cubic K3Na [Fm-3m] by PW91 (remark: doubtful: it includes the strain energy of another functional's geometry) => enthalpy of mixing ΔH_mix with respect to pure Im-3m sodium and Im-3m potassium 14.97 meV/atom